Calculated properties

Li4FeTe3O12 (P2) by PBE+U => net magnetic moment 0.2 μB per atom
TaNbSe5 (Cm), +1.5% uniaxial strain along [001] by HSE06@PBE => computed band gap 1.0 eV
lead calcium zirconium oxide PbCaZr2O6 (R3m) by DFT (PBEsol) => formation energy -2.9 eV per atom
Sn5Ge3Si4 (P3m1), -4.5% [1-100] uniaxial strain by DFT (PBEsol) => lattice constant a 4.060 Å, lattice constant c 21.01 Å, density 4.949 g/cm³, mean distance to the nearest neighbour 2.498 Å, shortest distance from Ge to its first shell of neighbours 2.427 Å, longest distance from Ge to its first shell of neighbours 2.645 Å